DFT results

Q: What does DFT (PBE) give for RuCoNiSi6 (space group Imm2) (-0.5% biaxial strain in the (001) plane)?
A: The longest Si bond length in the first coordination shell is 2.883 angstrom and the lattice strain perpendicular to the (001) planes is 0.524 %.

Task: estimate the DFT (PBE) result for Ni2GeSi (space group Pmc21) (-0.5% biaxial strain in the (100) plane).
Answer: longest Si bond length in the first coordination shell 2.787 angstrom and lattice strain perpendicular to the (100) planes 0.638 %

Q: What does DFT (PBEsol) give for Ge3 Si5 (space group Cm, monoclinic) (under uniaxial strain of +1% in the [100] direction)?
A: The longest Si bond length in the first coordination shell is 2.414 angstrom and the average transverse strain is -0.172 %.

Q: What does DFT (PBE) give for Hf1 Si4 Ti3 (space group Pm, monoclinic) ((001) in-plane biaxial strain of +2.4%)?
A: The longest Si bond length in the first coordination shell is 2.854 angstrom and the lattice strain perpendicular to the (001) planes is -1.966 %.

Q: What does DFT (r2SCAN) give for C1 Si7 Sn2 (space group P1, triclinic) ((001) in-plane biaxial strain of +1.2%)?
A: The longest Si bond length in the first coordination shell is 2.598 angstrom and the lattice strain perpendicular to the (001) planes is -0.500 %.

Task: estimate the DFT (PBEsol) result for orthorhombic magnesium silicon nitride (space group Pna2$_1$, orthorhombic) ((010) in-plane biaxial strain of +1.2%).
Answer: longest Si bond length in the first coordination shell 1.769 angstrom and lattice strain perpendicular to the (010) planes -0.996 %

Q: What does DFT (r2SCAN) give for B27 titanium monosilicide ((001) in-plane biaxial strain of +2.25%)?
A: The longest Si bond length in the first coordination shell is 2.770 angstrom and the lattice strain perpendicular to the (001) planes is -1.097 %.

Task: estimate the DFT (PBEsol) result for Co1 Pd2 Pt1 Si4 (space group Pm, monoclinic) (under uniaxial strain of +1% in the [010] direction).
Answer: longest Si bond length in the first coordination shell 2.651 angstrom and average transverse strain -0.402 %

Task: estimate the DFT (r2SCAN) result for Ge3Si3N8 (space group Imm2).
Answer: longest Si bond length in the first coordination shell 1.935 angstrom

Task: estimate the DFT (r2SCAN) result for Ge1 Si1 (space group Pmna, orthorhombic) ((001) in-plane biaxial strain of -2%).
Answer: longest Si bond length in the first coordination shell 2.382 angstrom and lattice strain perpendicular to the (001) planes 1.426 %

Task: estimate the DFT (PBE) result for Co1 Ir1 Si2 (space group P2$_1$, monoclinic) (under uniaxial strain of -1.2% in the [001] direction).
Answer: longest Si bond length in the first coordination shell 2.938 angstrom and average transverse strain 0.457 %

Q: What does DFT (PBEsol) give for Ni1 Pd1 Pt2 Si4 (space group Pm, monoclinic) ((001) in-plane biaxial strain of +1%)?
A: The longest Si bond length in the first coordination shell is 2.735 angstrom and the lattice strain perpendicular to the (001) planes is -0.997 %.

Q: What does DFT (PBE) give for orthorhombic tridymite (silicon dioxide) (space group C222$_1$, orthorhombic)?
A: The longest Si bond length in the first coordination shell is 1.637 angstrom.

Task: estimate the DFT (PBE) result for Ba1 Hf1 In1 Si2 (space group Cmmm, orthorhombic).
Answer: longest Si bond length in the first coordination shell 2.831 angstrom

Q: What does DFT (PBE) give for O6 Si2 Sn1 (space group C2, monoclinic) ((010) in-plane biaxial strain of -2.4%)?
A: The longest Si bond length in the first coordination shell is 1.652 angstrom and the lattice strain perpendicular to the (010) planes is 0.821 %.

Task: estimate the DFT (PBE) result for TiSiO$_4$ (titanium orthosilicate) (space group P2, monoclinic) ((010) in-plane biaxial strain of +3%).
Answer: longest Si bond length in the first coordination shell 1.645 angstrom and lattice strain perpendicular to the (010) planes -2.395 %